Computed values

We ran r2SCAN meta-GGA on La3Al2I4 [P3m1] and found that its shear modulus is 11 GPa and its Young's modulus is 27 GPa.